Calculations on Na2SnTeO6 (space group P21/c) with DFT-r2SCAN yield a m_e* of 0.50 mₑ.
Calculations on stannous oxide (space group P21/c) with DFT-r2SCAN yield a m_e* of 0.61 mₑ.
Calculations on ThTaN3 (space group Pnma) with r²SCAN+rVV10 yield a m_e* of 0.38 mₑ.
Calculations on BiSbO2I2 (space group P4mm) with r²SCAN+rVV10 yield a m_e* of 0.30 mₑ.
Calculations on c-hafnium(IV) nitride (carriers: electrons) with HSE06 with spin-orbit coupling where it matters yield a m_e* of 0.41 mₑ.
Calculations on LiGaGe2O6 (space group R3) with DFT-r2SCAN yield a m_e* of 0.33 mₑ.
With r²SCAN+rVV10, we obtain for hexagonal antiperovskite Ba3SbN (space group P63/mmc) a m_e* of 0.41 mₑ.
With r²SCAN+U, we obtain for In3Cr5O12 (space group I213) a m_e* of 1.97 mₑ.
With r²SCAN+rVV10, we obtain for Mo2SBr2 (space group Cmcm) a m_e* of 1.39 mₑ.
Calculations on KBiTe2 (space group R-3m) with DFT-r2SCAN yield a m_e* of 0.19 mₑ.
Calculations on Tl2BaBr4 (space group Pmmn) with r²SCAN+rVV10 yield a m_e* of 0.49 mₑ.
With DFT-r2SCAN, we obtain for Li6CaPb2O6 (space group R-3) a m_e* of 1.13 mₑ.
With r²SCAN+rVV10, we obtain for rock-salt barium selenide a m_e* of 0.42 mₑ.
Calculations on caesium telluride (space group Pnma) with DFT-r2SCAN yield a m_e* of 0.36 mₑ.
With r²SCAN+rVV10, we obtain for BaMnSbF (space group P4/nmm) a m_e* of 2.04 mₑ.
Calculations on HfTiSe2S4 (space group Pm) with r²SCAN+D4 yield a m_e* of 0.27 mₑ.